Computed values

1. ordered In$_{0.5}$Ga$_{0.5}$Se$_{0.5}$S$_{0.5}$ (No. 156): r²SCAN+rVV10 splitting of the top two valence bands 0.46 eV